Simulation summary

MS2 run on Ga₂PTi₆ [P6̄2m] finished: density of states within about 0.2 eV of the Fermi level = 0.779 states/eV per atom
r²SCAN run on TaMoCuPt [Pmmm] finished: density of states within about 0.2 eV of the Fermi level = 0.852 states/eV per atom, mean Fermi velocity = 4.030 10⁵ m/s, Drude plasma energy (mean over directions) = 5.822 eV, resistivity times mean free path, ρλ (mean over directions) = 7.429 10⁻¹⁶ Ω m²
r²SCAN+rVV10 run on RuTa₃ [Fm3̄m] finished: density of states within about 0.2 eV of the Fermi level = 0.589 states/eV per atom, mean Fermi velocity = 5.222 10⁵ m/s
MS-PBEl run on platinum monogermanide [P2₁3] finished: density of states within about 0.2 eV of the Fermi level = 0.327 states/eV per atom
LDA+SOC run on aluminum monotelluride [Fm3̄m], -1.5% uniaxial strain along [001] finished: density of states within about 0.2 eV of the Fermi level = 0.450 states/eV per atom, mean Fermi velocity = 9.609 10⁵ m/s
r²SCAN run on AlCuIrPd [F4̄3m] finished: density of states within about 0.2 eV of the Fermi level = 0.356 states/eV per atom, mean Fermi velocity = 5.744 10⁵ m/s, Drude plasma energy (mean over directions) = 5.399 eV, resistivity times mean free path, ρλ (mean over directions) = 12.48 10⁻¹⁶ Ω m²
GGA-PBEsol run on InMg₂ [P6̄2m] (remark: doubtful) finished: density of states within about 0.2 eV of the Fermi level = 0.342 states/eV per atom
r²SCAN run on BaGe₂Pd [R3̄m] finished: density of states within about 0.2 eV of the Fermi level = 0.340 states/eV per atom, mean Fermi velocity = 5.792 10⁵ m/s, Drude plasma energy (mean over directions) = 3.956 eV, Drude plasma energy (in the basal plane) = 4.423 eV, Drude plasma energy (along c) = 2.796 eV, resistivity times mean free path, ρλ (mean over directions) = 21.30 10⁻¹⁶ Ω m²
BEEF-vdW run on Au₂Pd₂Sn [I4/mmm] finished: density of states within about 0.2 eV of the Fermi level = 0.387 states/eV per atom
MVS run on B2 nickel monoaluminide, +2.25% shear strain between [001] and [110] finished: density of states within about 0.2 eV of the Fermi level = 0.407 states/eV per atom, mean Fermi velocity = 7.072 10⁵ m/s
HSE06 run on ReRh₂ [Cmcm], +2% biaxial strain in the (010) plane finished: density of states within about 0.2 eV of the Fermi level = 0.480 states/eV per atom, energy relative to the unstrained cell = 23.14 meV/atom, mean in-plane stress, positive in tension = 13.07 GPa
LDA run on CdGa₂Zr [P4/mmm] finished: density of states within about 0.2 eV of the Fermi level = 0.305 states/eV per atom
r²SCAN run on AgGeP [R3m] finished: density of states within about 0.2 eV of the Fermi level = 0.276 states/eV per atom, mean Fermi velocity = 5.361 10⁵ m/s
HSEsol run on AlBaCdPt₂ [I4̄m2] finished: density of states within about 0.2 eV of the Fermi level = 0.365 states/eV per atom
LDA run on SrMgZnSi2 [I-4m2], on the lattice of SrAgZnSi2 finished: density of states within about 0.2 eV of the Fermi level = 0.247 states/eV per atom
HSE06 run on CGe₂Sn [R3m] finished: density of states within about 0.2 eV of the Fermi level = 0.021 states/eV per atom
HSE06 run on SnTeTi [P4/nmm] finished: density of states within about 0.2 eV of the Fermi level = 0.279 states/eV per atom
HSE06 run on ordered YP₀.₇₅Sb₀.₂₅ [Cmmm] finished: density of states within about 0.2 eV of the Fermi level = 0.067 states/eV per atom
HSEsol run on Cr3Al [Pm-3n] finished: density of states within about 0.2 eV of the Fermi level = 0.519 states/eV per atom
optB88-vdW run on TaRu5 [Cmmm] finished: density of states within about 0.2 eV of the Fermi level = 1.014 states/eV per atom
LDA run on ordered Sn₀.₅Ge₀.₂₅Si₀.₂₅ [Pmm2], at 1 GPa finished: density of states within about 0.2 eV of the Fermi level = 0.057 states/eV per atom
r²SCAN run on CaCrMnP2 [I-4m2] (remark: doubtful: it relaxed to a cell whose proportions differ from the given one's by over 8%) finished: density of states within about 0.2 eV of the Fermi level = 0.502 states/eV per atom, spin polarisation near the Fermi level = -28.19 %, shear modulus (Hill average) = 45.20 GPa, Young's modulus (Hill average) = 110.7 GPa, elastic constant C11 = 177.4 GPa, elastic constant C12 = 64.54 GPa
WC run on cubic Laves phase Co₂Zr, -0.8% uniaxial strain along [001] finished: density of states within about 0.2 eV of the Fermi level = 1.260 states/eV per atom
MN12-L run on ordered YAs₀.₇₅Sb₀.₂₅ [Cmmm] finished: density of states within about 0.2 eV of the Fermi level = 0.087 states/eV per atom
optB86b-vdW run on Al5N4P [Imm2] finished: density of states within about 0.2 eV of the Fermi level = 0.055 states/eV per atom
LDA run on Au₂CoInPd [P3m1] (remark: not the ground state) finished: density of states within about 0.2 eV of the Fermi level = 1.402 states/eV per atom, spin polarisation near the Fermi level = -74.40 %, largest spin moment on one atom = 1.788 μB
LDA run on Ta2Ru2RhCo3 [C2/m] finished: density of states within about 0.2 eV of the Fermi level = 0.983 states/eV per atom
GGA-PBEsol run on La2CoRh2Ni [C2/m], +1.6% uniaxial strain along [010], other dimensions held finished: density of states within about 0.2 eV of the Fermi level = 0.805 states/eV per atom, energy relative to the unstrained cell = 2.700 meV/atom, uniaxial stress, positive in tension = 3.075 GPa
optB88-vdW run on cubic antiperovskite AuCa₃N, -1.2% uniaxial strain along [001] finished: density of states within about 0.2 eV of the Fermi level = 0.509 states/eV per atom, energy relative to the unstrained cell = 1.193 meV/atom, uniaxial stress, positive in tension = -1.395 GPa
MS0 run on CaGe₂NiSi [I4mm], on the lattice of CaPtSiGe2 finished: density of states within about 0.2 eV of the Fermi level = 0.374 states/eV per atom
r²SCAN run on Al₃AsGaN₃ [P3m1], -2.4% biaxial strain in the (0001) plane finished: density of states within about 0.2 eV of the Fermi level = 0.164 states/eV per atom
OFR2 run on In₄NiPd [P4/mmm] finished: density of states within about 0.2 eV of the Fermi level = 0.426 states/eV per atom